Simulation summary

At the r2SCAN meta-GGA level, the (100) surface of ZrNi3Si2 [C2/m] (remark: on the first side of (100), with the saddle 0.78 eV below the gas) shows a ΔE‡_diss from H<sub>2</sub>O(g) (r²SCAN) of 0.00 eV.
At the r2SCAN meta-GGA level, the Heusler Ru<sub>2</sub>TiSi(1 1 0) surface (remark: on (110), with the saddle 0.53 eV below the gas) shows a ΔE‡_diss from H<sub>2</sub>O(g) (r²SCAN) of 0.00 eV.
According to r2SCAN meta-GGA, the (010) surface of NbPt3 [Pmmn] (remark: on (010), with the saddle 0.53 eV below the gas) has a ΔE‡_diss from H<sub>2</sub>O(g) (r²SCAN) of 0.00 eV.
At the r2SCAN meta-GGA level, the Nb<sub>5</sub>Si<sub>3</sub>B(10-10) surface [P6<sub>3</sub>/mcm, hexagonal] (remark: on (10−10), with the saddle 0.43 eV below the gas) shows a ΔE‡_diss from H<sub>2</sub>O(g) (r²SCAN) of 0.00 eV.
At the r2SCAN meta-GGA level, the (110) surface of tetragonal Mn2B [I4/mcm] (remark: on the second side of (110)) shows a ΔE‡_diss from H<sub>2</sub>O(g) (r²SCAN) of 0.00 eV.
According to r2SCAN meta-GGA, the (131) surface of ScCoSi3 [Cmmm] (remark: on (131), with the saddle 0.39 eV below the gas) has a ΔE‡_diss from H<sub>2</sub>O(g) (r²SCAN) of 0.00 eV.
At the r2SCAN meta-GGA level, a (1 1 0)-oriented surface of uranium antimonide (USb) [Pm-3m, cubic] (remark: on (110), with the saddle 0.12 eV below the gas) shows a ΔE‡_diss from H<sub>2</sub>O(g) (r²SCAN) of 0.00 eV.
At the r2SCAN meta-GGA level, the Ta<sub>2</sub>Ni<sub>3</sub>Si Laves phase(0001) surface (remark: on the Ta side of (0001), with the saddle 0.61 eV below the gas) shows a ΔE‡_diss from H<sub>2</sub>O(g) (r²SCAN) of 0.00 eV.
At the r2SCAN meta-GGA level, the ZrTiN<sub>2</sub>(10-14) surface [R-3m, rhombohedral] (remark: on (10−14), with the saddle 0.53 eV below the gas) shows a ΔE‡_diss from H<sub>2</sub>O(g) (r²SCAN) of 0.00 eV.
At the r2SCAN meta-GGA level, the TmIn<sub>3</sub>(1 1 1) surface [Pm-3m, cubic] (remark: on (111), with the saddle 0.09 eV below the gas) shows a ΔE‡_diss from H<sub>2</sub>O(g) (r²SCAN) of 0.00 eV.
At the r2SCAN meta-GGA level, the Hf<sub>3</sub>Cu<sub>4</sub>Ge<sub>2</sub>(11-21) surface [P-62m, hexagonal] (remark: on the Cu side of (11−21), with the saddle 0.91 eV below the gas) shows a ΔE‡_diss from H<sub>2</sub>O(g) (r²SCAN) of 0.00 eV.
According to r2SCAN meta-GGA, the (001) surface of V5Se4 [C2/m] (remark: on (001), O next to V, H to Se) has a ΔE‡_diss from H<sub>2</sub>O(g) (r²SCAN) of 1.00 eV, a dissociation barrier of adsorbed H<sub>2</sub>O (r2SCAN) of 1.87 eV, a r2SCAN transition-state energy for H<sub>2</sub>O dissociation of 1.00 eV and a dissociative chemisorption energy of H<sub>2</sub>O with fragments on neighbouring sites at the r²SCAN level of 0.99 eV.
According to r2SCAN meta-GGA, the CaCu<sub>3</sub>MnRu<sub>3</sub>O<sub>12</sub>(10-11) surface [R-3, rhombohedral] (remark: on the first side of (10−11), with the saddle 0.91 eV below the gas) has a ΔE‡_diss from H<sub>2</sub>O(g) (r²SCAN) of 0.00 eV.
According to r2SCAN meta-GGA, the Hf<sub>2</sub>Ni<sub>2</sub>Pd(0 0 1) surface [P4/mbm, tetragonal] (remark: on the Hf side of (001)) has a ΔE‡_diss from H<sub>2</sub>O(g) (r²SCAN) of 0.00 eV.
According to r2SCAN meta-GGA, the zinc-blende SnGe(1 1 0) surface (remark: on (110), O next to Sn, H to Ge) has a ΔE‡_diss from H<sub>2</sub>O(g) (r²SCAN) of 0.16 eV, a dissociation barrier of adsorbed H<sub>2</sub>O (r2SCAN) of 0.87 eV, a r2SCAN transition-state energy for H<sub>2</sub>O dissociation of 0.162 eV and a dissociative chemisorption energy of H<sub>2</sub>O with fragments on neighbouring sites at the r²SCAN level of -0.69 eV.
At the r2SCAN meta-GGA level, the HfZrN<sub>2</sub>(10-14) surface [R-3m, rhombohedral] (remark: on (10−14), with the saddle 0.46 eV below the gas) shows a ΔE‡_diss from H<sub>2</sub>O(g) (r²SCAN) of 0.00 eV.
At the r2SCAN meta-GGA level, the HfTaC<sub>2</sub>(10-14) surface [R-3m, rhombohedral] (remark: on (10−14), with the saddle 0.40 eV below the gas) shows a ΔE‡_diss from H<sub>2</sub>O(g) (r²SCAN) of 0.00 eV.
At the the study of a molecule's splitting in DFT (r2SCAN, on a path from the gas that only a learned potential relaxed) level, the Zr<sub>2</sub>Ti<sub>2</sub>C<sub>3</sub>(0001) surface [R-3m, rhombohedral] (remark: on (0001)) shows a ΔE‡_diss from H<sub>2</sub>O(g) (r²SCAN) of 0.00 eV.
According to the study of a molecule's splitting in DFT (r2SCAN, on a path from the gas that only a learned potential relaxed), the CaLa<sub>2</sub>Sb<sub>2</sub>(1 1 0) surface [I4/mmm, tetragonal] (remark: on (110)) has a ΔE‡_diss from H<sub>2</sub>O(g) (r²SCAN) of 0.00 eV.
At the r2SCAN meta-GGA level, the (301) surface of Co4Pt5 [I4/mmm] (remark: on (301)) shows a ΔE‡_diss from H<sub>2</sub>O(g) (r²SCAN) of 0.00 eV.
According to r2SCAN meta-GGA, the ScMg<sub>3</sub>Au<sub>2</sub>(0 1 0) surface [Pmc2<sub>1</sub>, orthorhombic] (remark: on (010), with the saddle 0.54 eV below the gas) has a ΔE‡_diss from H<sub>2</sub>O(g) (r²SCAN) of 0.00 eV.
According to r2SCAN meta-GGA, the TiTa<sub>4</sub>S<sub>10</sub>(0 0 1) surface [C2/m, monoclinic] (remark: on (001), O next to Ta, H to S) has a ΔE‡_diss from H<sub>2</sub>O(g) (r²SCAN) of 2.24 eV, a dissociation barrier of adsorbed H<sub>2</sub>O (r2SCAN) of 2.33 eV, a r2SCAN transition-state energy for H<sub>2</sub>O dissociation of 2.235 eV and a dissociative chemisorption energy of H<sub>2</sub>O with fragments on neighbouring sites at the r²SCAN level of 2.17 eV.
At the r2SCAN meta-GGA level, the (201) surface of TaNb3C4 [Cmmm] (remark: on (201), with the saddle 0.03 eV below the gas) shows a ΔE‡_diss from H<sub>2</sub>O(g) (r²SCAN) of 0.00 eV.
At the r2SCAN meta-GGA level, the LaRu<sub>2</sub>Al<sub>2</sub>B(0 0 1) surface [P4/mmm, tetragonal] (remark: on the La side of (001), with the saddle 0.64 eV below the gas) shows a ΔE‡_diss from H<sub>2</sub>O(g) (r²SCAN) of 0.00 eV.
According to r2SCAN meta-GGA, the ScZrN<sub>2</sub>(1 1 0) surface [P4/mmm, tetragonal] (remark: on (110), with the saddle 0.52 eV below the gas) has a ΔE‡_diss from H<sub>2</sub>O(g) (r²SCAN) of 0.00 eV.
According to r2SCAN meta-GGA, the Gd<sub>2</sub>Al<sub>3</sub>(0001) surface [R-3m, rhombohedral] (remark: on (0001), with the saddle 0.32 eV below the gas) has a ΔE‡_diss from H<sub>2</sub>O(g) (r²SCAN) of 0.00 eV.
According to r2SCAN meta-GGA, the Hf<sub>2</sub>Sn(11-20) surface [P6<sub>3</sub>/mmc, hexagonal] (remark: on (11−20), with the saddle 0.53 eV below the gas) has a ΔE‡_diss from H<sub>2</sub>O(g) (r²SCAN) of 0.00 eV.
According to r2SCAN meta-GGA, the Zr<sub>4</sub>TaAl<sub>3</sub>(4 1 1) surface [I4/mcm, tetragonal] (remark: on (411), with the saddle 0.86 eV below the gas) has a ΔE‡_diss from H<sub>2</sub>O(g) (r²SCAN) of 0.00 eV.
According to r2SCAN meta-GGA, the Mn<sub>13</sub>Ge<sub>2</sub>(0 0 1) surface [P-1, triclinic] (remark: on (001), with the saddle 0.27 eV below the gas) has a ΔE‡_diss from H<sub>2</sub>O(g) (r²SCAN) of 0.00 eV.
According to r2SCAN meta-GGA, the (103) surface of HfTi2N2 [Immm] (remark: on (103), with the saddle 0.43 eV below the gas) has a ΔE‡_diss from H<sub>2</sub>O(g) (r²SCAN) of 0.00 eV.
According to r2SCAN meta-GGA, the Ta<sub>4</sub>CoC<sub>2</sub>(1 3 0) surface [Cmcm, orthorhombic] (remark: on (130), with the saddle 0.66 eV below the gas) has a ΔE‡_diss from H<sub>2</sub>O(g) (r²SCAN) of 0.00 eV.
At the r2SCAN meta-GGA level, the ZrTi<sub>2</sub>N(1 0 0) surface [Cmmm, orthorhombic] (remark: on (100), with the saddle 0.72 eV below the gas) shows a ΔE‡_diss from H<sub>2</sub>O(g) (r²SCAN) of 0.00 eV.